Simulation summary

With DFT (r2SCAN), we obtain for a two-dimensional structure of palladium ditelluride (remark: without LO-TO splitting) a top optical phonon of 217 cm⁻¹. With MACE-MPA-0 (machine-learned potential), we obtain for Au2BiGaO4 in P-3m1 (remark: without LO-TO splitting) a top optical phonon of 576 cm⁻¹.